* SnSe2 (I-42d), -1.5% uniaxial strain along [110]: DFT (PBEsol) (remark: doubtful: it relaxed to a cell whose proportions differ from the given one's by over 8%) E_strained − E_unstrained 0.248 meV/atom, stress along the uniaxial loading direction (positive for tension) -0.188 GPa
* rhombohedral KRhSe₂ (R3m, #160), -1.5% biaxial strain in the (0001) plane: r2SCAN meta-GGA E_strained − E_unstrained 4.423 meV/atom, mean in-plane stress σ∥ (positive = tensile) -2.082 GPa
* cubic Li₂O (Fm-3m, #225), -1% uniaxial strain along [001]: PBEsol+D3(BJ) E_strained − E_unstrained 0.484 meV/atom, stress along the uniaxial loading direction (positive for tension) -2.063 GPa
* cubic LiZrPtGa (F-43m, #216), +1.5% biaxial strain in the (001) plane: LAK E_strained − E_unstrained 4.641 meV/atom, mean in-plane stress σ∥ (positive = tensile) 2.816 GPa